| Crystal | Symmetry | Theory | Volume [Å³ per atom] |
|---|---|---|---|
| trigonal W₂Re₆B | P3̄m1 | r2SCAN | 14.1 |